First-principles data

At the HSE level, TaNb2Mo3 (Cmm2) (remark: doubtful: it includes the strain energy of another functional's geometry) shows an enthalpy of formation of -0.07 eV atom⁻¹.
At the r²SCAN level, Ca6Pt2Au (P-31m) shows an enthalpy of formation of -0.68 eV atom⁻¹.
At the r²SCAN level, CsRb3Cd2Pb2 (Pm) shows an enthalpy of formation of -0.27 eV atom⁻¹.
At the rev-vdW-DF2 level, TaSeS (Pm) shows an enthalpy of formation of -1.00 eV atom⁻¹.
At the PBEsol+D3(BJ) level, Hg4Zn4SeSTe6 (P1) (remark: doubtful: it includes the strain energy of another functional's geometry) shows an enthalpy of formation of -0.16 eV atom⁻¹.
According to GGA-PBEsol, InGaAl3As3Sb2 (C222) has an enthalpy of formation of -0.22 eV atom⁻¹.
At the MACE-MPA-0 (machine-learned potential) level, Ba2Ca2SbBiS (I4mm) shows an enthalpy of formation of -1.34 eV atom⁻¹.
According to r²SCAN, NaLi7O8 (Imm2) has an enthalpy of formation of -1.49 eV atom⁻¹.